We ran r2SCAN + T-matrix and Boltzmann transport on the Ni<sub>Zn</sub> defect in zincite (zinc oxide) (charge +1, 3 unpaired electrons, no free-carrier scattering, 1e20 defects/cm³, averaged over directions) (remark: this method missed its lab check on dopants that give free carriers; the defect's scattering is probably a little low; leaves out scattering by the defect's spin or reorientation) and found that its lattice thermal conductivity at 300 K with a boundary scattering length of 20 nm is 10.4 W/m·K, its lattice thermal conductivity at 300 K with a boundary scattering length of 100 nm is 20.5 W/m·K and its lattice thermal conductivity at 300 K with a boundary scattering length of 1000 nm is 33.5 W/m·K.
When the P<sub>O</sub> defect in corundum (aluminum oxide) (neutral, 1 unpaired electron, 1e20 defects/cm³, averaged over directions) is calculated with PBEsol (partly with r2SCAN force constants) + T-matrix and Boltzmann transport (remark: the same calculation in r2SCAN missed its lab check; leaves out scattering by the defect's spin or reorientation), the lattice thermal conductivity at 300 K with defect scattering from the mass difference only is 35.5 W/m·K and the phonon thermal conductivity at 300 K with defect-induced force-constant changes but no mass difference is 27.8 W/m·K.
When the Au<sub>In</sub> defect in indium gallium zinc oxide (space group R3m, no. 160) (ordered model, charge +2, no free-carrier scattering, 1e20 defects/cm³, averaged over directions) is calculated with r2SCAN + T-matrix and Boltzmann transport (remark: this method missed its lab check on dopants that give free carriers; the defect's scattering is probably a little low; the change in the bonds probably reaches beyond the atoms calculated; the real, disordered material conducts heat much less well), the lattice thermal conductivity at 300 K with a boundary scattering length of 20 nm is 5.05 W/m·K, the lattice thermal conductivity at 300 K with a boundary scattering length of 100 nm is 8.61 W/m·K and the lattice thermal conductivity at 300 K with a boundary scattering length of 1000 nm is 14.5 W/m·K.
When the O<sub>P</sub> defect in zinc-blende indium phosphide (charge -1, no free-carrier scattering, 1e20 defects/cm³) is calculated with r2SCAN + T-matrix and Boltzmann transport (remark: this method missed its lab check on dopants that give free carriers; the defect's scattering is probably a little low), the lattice thermal conductivity at 300 K with a boundary scattering length of 20 nm is 3.73 W/m·K, the lattice thermal conductivity at 300 K with a boundary scattering length of 100 nm is 8.31 W/m·K and the lattice thermal conductivity at 300 K with a boundary scattering length of 1000 nm is 17.4 W/m·K.